Simulation summary

At the DFT (PBE) level, neutral V_Zr in ZrTiN (#65) (24-atom supercell) shows an electronic DOS in a window of about ±0.4 eV centered on the Fermi energy of 0.632 states/eV per atom.

At the DFT-LDA level, Hf_Ti (site 2 of 2) in WTi3C4 (#166) (1/12 substitution) shows an electronic DOS in a window of about ±0.4 eV centered on the Fermi energy of 0.285 states/eV per atom.

According to r2SCAN meta-GGA, neutral V_O in layered LiTiO2 (#166) (28-atom supercell) has an electronic DOS in a window of about ±0.4 eV centered on the Fermi energy of 0.386 states/eV per atom.

At the DFT (PBE) level, Zr4C3N (R-3m) shows an electronic DOS in a window of about ±0.4 eV centered on the Fermi energy of 0.174 states/eV per atom.